DFT results

GGA-PBE predicts that a (112̄0)-oriented surface of rhombohedral ordered In₀.₅Al₀.₅P₀.₅Sb₀.₅ (R3m) (film 6.4 angstroms in thickness) has an ionization potential (IP) of 5.10 eV.
GGA-PBEsol predicts that rhombohedral ordered AlAs₀.₅Sb₀.₅ (R3m) has a directionally averaged hole effective mass (harmonic mean) of 0.169 m₀.
GGA-PBE gives V(Ru)[0] in tetragonal RuO₂ (P4₂/mnm) (O-rich case, periodic cell with 24 atoms) (remark: doubtful: it includes the strain energy of another functional's geometry) a formation enthalpy of -0.21 eV.
LDA predicts that RuPd2NiGe2 (P-4m2) (remark: doubtful: it includes the strain energy of another functional's geometry) has a formation energy from the elements of -0.26 eV per atom.